germanium vacancy close to the Ge(001)/HfO2 interface, 3.2 Å inside the Ge at interface 1, the upper (001) face against HfO2, a site bonded to 4 Ge, Fermi level at Ge VBM, with Ge as reservoir by r2SCAN (remark: one site in one model; includes a wider rearrangement of the stack; not converged with the cell's size; not checked against measurements) => defect formation energy in charge state -1 1.29 eV, defect formation energy in charge state -2 2.10 eV
SiHI* on CsCl-structured RuSi(110), Ru/Si-terminated, precovered with 14.4 Si nm⁻², slab area 0.97 × 10⁻¹⁴ cm² per cell by optB88-vdW//rev-vdW-DF2 (remark: the same calculation in rev-vdW-DF2 missed its lab check on clean surfaces; the surface itself rearranges) => formation energy taking SiH4(g), HI(g) and H2(g) as reference states -1.30 eV, change in adsorbate binding energy from the clean surface (positive = weakened, negative = strengthened) 0.46 eV
CH3C(C)(CH2)NH2 on Pt(111) by optB88-vdW//rev-vdW-DF2 (remark: the same calculation in rev-vdW-DF2 missed its lab check) => formation energy taking CH4(g), NH3(g) and H2(g) as reference states 3.28 eV
SiH3SiH2 on Co/Si-terminated CoSi(100) with 8.5 preadsorbed Cl atoms/nm², slab area 1.17 × 10⁻¹⁴ cm² per cell by rev-vdW-DF2 (remark: this method missed its lab check on clean surfaces; the surface itself rearranges; the layer rearranges into a higher form than its reference, and a lower one may exist) => formation energy referenced to gas-phase SiH4 and H2 0.47 eV, change in adsorbate binding energy from the clean surface (positive = weakened, negative = strengthened) 2.90 eV
SiI2OC(CH3)(CHC(CH3)(O)) on the Co/Si-terminated CoSi2(110) surface by optB88-vdW//rev-vdW-DF2 (remark: the same calculation in rev-vdW-DF2 missed its lab check) => ΔE_form against gas-phase CH4, H2O, SiH4, HI and H2 0.59 eV
NH2/Mo(110) with 2.3 acac nm⁻² preadsorbed, 1.75 nm² cell, acac: acetylacetonate by r²SCAN+rVV10//rev-vdW-DF2 (remark: the same calculation in rev-vdW-DF2 missed its lab check on clean surfaces; the layer rearranges into a lower form than its reference) => formation energy referenced to gas-phase NH3 and H2 -1.15 eV
cyclo-CCHCHCHCHCH adsorbed on Ir(100) by RPBE//rev-vdW-DF2 (remark: the same calculation in rev-vdW-DF2 missed its lab check) => formation energy referenced to gas-phase CH4 and H2 6.80 eV
AlH(CH3) adsorbed on Al/Ni-terminated NiAl(110) precovered with 1.2 iPr-amd per nm², 1.64 nm² cell, iPr-amd: N,N'-diisopropylacetamidinate by RPBE//rev-vdW-DF2 (remark: the same calculation in rev-vdW-DF2 missed its lab check on clean surfaces) => E_f relative to Al(s) and CH4(g) 0.05 eV
interstitial H near the interface of Al2O3 on Ge(001), 0.7 Å into the amorphous Al2O3 from interface 1, the upper (001) face of Ge against Al2O3, bonded to 1 O at charge +1, bonded to 1 O at charge -1, Fermi level at the VBM of Ge, against H2 molecules by r2SCAN (remark: one site in one model; includes a wider rearrangement of the stack; the H stays a proton, with its electrons on the stack's own atoms; not checked against measurements) => defect formation energy in charge state 0 0.18 eV
CH2CHC adsorbed on Al/Cu-terminated θ-CuAl2(101) by r²SCAN+rVV10//rev-vdW-DF2 (remark: the same calculation in rev-vdW-DF2 missed its lab check) => formation energy referenced to gas-phase CH4 and H2 4.03 eV
P(CH3)2 on η2-CuAl(001) with mixed Al/Cu termination (cell axes ordered b < c < a) by optB88-vdW//rev-vdW-DF2 (remark: the same calculation in rev-vdW-DF2 missed its lab check) => formation energy taking CH4(g), PH3(g) and H2(g) as reference states -0.67 eV
SiF adsorbed on (112)-oriented, Si-terminated tetragonal WSi2 after predeposition of 16.9 Si atoms per nm², slab area 1.24 × 10⁻¹⁴ cm² per cell by rev-vdW-DF2 (remark: this method missed its lab check on clean surfaces; the surface itself rearranges; the layer rearranges into a lower form than its reference) => formation energy taking HF(g), SiH4(g) and H2(g) as reference states -1.98 eV, change in adsorbate binding energy from the clean surface (positive = weakened, negative = strengthened) -0.69 eV
CH3O on Ru(0001) with 11.8 preadsorbed F atoms per nm², slab area 1.02 × 10⁻¹⁴ cm² per cell by rev-vdW-DF2 (remark: this method missed its lab check on clean surfaces) => formation energy taking CH4(g), H2O(g) and H2(g) as reference states 0.67 eV, change in adsorbate binding energy from the clean surface (positive = weakened, negative = strengthened) 0.33 eV
NH2NH adsorbed on Rh(211) precovered with 5.6 Cl per nm², 1.07 nm² cell by optB88-vdW//rev-vdW-DF2 (remark: the same calculation in rev-vdW-DF2 missed its lab check on clean surfaces) => formation energy referenced to gas-phase NH3 and H2 0.60 eV, change in adsorbate binding energy from the clean surface (positive = weakened, negative = strengthened) 0.29 eV
Ga_As near the HfO2/GaAs(110) interface, 5.2 Å into the GaAs from interface 1, the upper (110) face of GaAs against HfO2, at a site bonded to 4 Ga, Fermi level at the VBM of GaAs, against α-Ga and grey As by r2SCAN (remark: one site in one model; not checked against measurements) => defect formation energy in charge state +1 2.58 eV, defect formation energy in charge state 0 2.48 eV, defect formation energy in charge state -1 2.64 eV, defect formation energy in charge state -2 3.07 eV
oxygen vacancy near the interface of germanium (111) with GeO2, 2.3 Å inside amorphous GeO2 from interface 1, site with 2 bonds to Ge, E_F set at E_V of Ge, exchange with O2 molecules by HSE06 (remark: one site in one model; not checked against measurements) => defect formation energy in charge state +2 4.31 eV, defect formation energy in charge state +1 3.84 eV, defect formation energy in charge state 0 2.94 eV